At the transition-state theory with Eckart tunneling on ωB97M-V//ωB97X-D3(BJ) level, the gas-phase abstraction Cu(Me-amd) + CH3 → Cu(CH3NC(CH2)NCH3) + CH4 (Me-amd: N,N'-dimethylacetamidinate) (remark: not checked against measurements) shows a log10 k at 100 °C (high-pressure limit, k in cm³ molecule⁻¹ s⁻¹) of -18.5, a log10 k at 200 °C (high-pressure limit, k in cm³ molecule⁻¹ s⁻¹) of -17.5, a log10 k at 300 °C (high-pressure limit, k in cm³ molecule⁻¹ s⁻¹) of -16.8 and a log10 k at 400 °C (high-pressure limit, k in cm³ molecule⁻¹ s⁻¹) of -16.2.